the gas-phase dissociation BH2(PH3) → BH2 + PH3 by B2GP-PLYP-D3(BJ)//ωB97X-D3(BJ) (remark: not checked against measurements) -> dissociation energy at 0 K 1.47 eV
gaseous SiMeF2⁺, singlet, cation of: difluoro(methyl)silicon by ωB97X-D3(BJ) -> Hirshfeld charge on Si 0.95 e, Hirshfeld (stockholder) charge of the coordinated methyl group 0.22 e, Hirshfeld partial charge on each fluorine atom -0.09 e
substitutional nitrogen impurity (N_O) in amorphous In-Ga-Zn-O of composition In:Ga:Zn = 2:1:1, at an O site originally bonded to Zn at 1.91 Å, Zn at 1.95 Å, In at 2.18 Å, In at 2.28 Å by HSE (remark: a learned potential made the glass; not checked against measurements, and a related check on crystals missed; a single hole may be bound too weakly; one site in one model) -> Ec − ε(+1/0) 0.95 eV, Ec − ε(0/-1) 0.72 eV, ε(+1/0) − Ev 1.51 eV, ε(0/-1) − Ev 1.74 eV
the gas-phase dissociative electron attachment e⁻ + Al(vinyl)Cl2 → AlCl2⁻ + C2H3 by ωB97M-V//ωB97X-D3(BJ) (remark: not checked against measurements) -> thermochemical threshold at 0 K 1.58 eV
a-InGaZnO4 (cooling rate 3 K/ps), O atom (bonded to 1 In and 2 Ga at 1.86 to 2.20 Å), defect-free, quenched sample 7 by r²SCAN (remark: such values missed their lab check; a learned potential made the glass) -> C_Q (e²qQ/h) of ¹⁷O 5.74 MHz, quadrupolar asymmetry parameter ηQ 0.48
W(110) (clean) vs. a-SiO2 (4.1 OH nm⁻²), initial uptake of HfCl4 after the inhibitor C6H6 (100 Pa; a layer with a one-molecule gap in each cell wherever it stays), precursor at 10 Pa by transition-state theory on rev-vdW-DF2//r2SCAN+rVV10 (no better than guessing on published processes) (remark: this method missed its lab check on sticking probabilities; first steps on ideal surfaces, not a film's selectivity; one patch of a glass that a learned potential made; the slab has a lower form; this approach missed its lab check on selectivity; uptake on W(110) may be too high) -> log10 of the uptake rate ratio of W(110) to SiO2 at 150 °C 0.1, log10 of the uptake rate ratio of W(110) to SiO2 at 250 °C 0.4, log10 of the uptake rate ratio of W(110) to SiO2 at 350 °C 1.0
Ru deposition on an Ru(0001) substrate by thermal ALD with sequential exposures to RuH2(PF3)4 and then CH3CH(CH3)OH, doses: 10 Pa for 2 s then 100 Pa for 10 s, with 5 s purges by a mean-field microkinetic model on optB88-vdW//rev-vdW-DF2 (worse than guessing on published processes) (remark: this model missed its lab check; unlimited, CVD-like growth from an endless supply of gas, with solid C favoured) -> net Ru growth per cycle at 100 °C 0.16 atoms/nm², net Ru growth per cycle at 200 °C 0.15 atoms/nm²
gas-phase dissociation Mo(NtBu)(NMe2)2 → Mo(NtBu)(NMe2) + NMe2 by PBE0-D3(BJ)//ωB97X-D3(BJ) (remark: not checked against measurements; a ground state's spin is unsure) -> dissociation energy at 0 K 2.87 eV
pristine Ir(111), C atom (bonded to H and 2 O) of intact adsorbed HCOOH, coverage 0.98 per nm² by r2SCAN ΔSCF on r2SCAN+rVV10 geometries (remark: not checked against measurements) -> EB(C 1s) + φ(adsorbate-free surface) − EB(C 1s of gaseous HCOOH, site bonded to H and 2 O) -2.63 eV, initial-state part of the C 1s shift (relative to C bonded to H and 2 O in gaseous HCOOH, after adding the adsorbate-free surface's work function) 1.67 eV, final-state (screening) part of the C 1s shift (relative to C bonded to H and 2 O in gaseous HCOOH, after adding the adsorbate-free surface's work function) -4.30 eV
the gas-phase ion-pair formation e⁻ + MgCl(NH2) → MgCl⁺ + NH2⁻ + e⁻ by ωB97M-V//ωB97X-D3(BJ) (remark: not checked against measurements) -> thermochemical threshold at 0 K 10.56 eV
hexagonal GaN, gallium-on-nitrogen antisite defect, charge +3, spin 1/2, about Cs symmetry, nucleus: Ga with 3 N at 1.89 Å, 3.38 Å from the atom with the most spin by r2SCAN on HSE06 geometries (remark: this charge is never the stable one) -> CQ(⁶⁹Ga) 86.6 MHz, spin-up minus spin-down electron count in the atom's Voronoi cell 0.034 electrons
non-crystalline SiC hydrogenated to 42 at.% H (cell formula Si40C44H60), reaction Si-H + HCl → Si-Cl + H2 of one molecule with one Si-H bond, at one 1.48 Å bond picked as typical, with the attacked Si bonded to H at 1.48, C at 1.85, C at 1.87 and C at 1.89 Å, and the leaving H to 1 Si by PBE0-D3(BJ) on r2SCAN+rVV10 geometries (remark: the glass is a bond-switching model) -> theoretical band gap at Γ of the host cell before the molecule is added 4.57 eV, theoretical zone-centre energy gap of the cell before the neighbouring molecule reacts 4.55 eV, theoretical Eg(Γ) at the transition state 3.79 eV, theoretical zone-centre energy gap of the cell at the product geometry 4.58 eV